Simulation summary

compound; symmetry; case; theory; remark; change in the relaxed work of separation per Ag atom (its segregation energy from the crystal to the new surface, negative if it embrittles) [eV]; relative change in the relaxed work of separation (from the pure crystal's) [%]
hexagonal Co (cobalt metal); P6₃/mmc, No. 194; brittle cleavage along a (0001) sheet of Ag solutes occupying Co lattice sites, Ag coverage 4.78 atoms nm⁻² or 1 per 4 primitive 1×1 cells, no net cell charge, cleavage through a 1.98 Å interlayer gap; r2SCAN+rVV10 on rescaled PBEsol geometries; the same calculation in PBEsol missed its lab check; -1.31; -19.6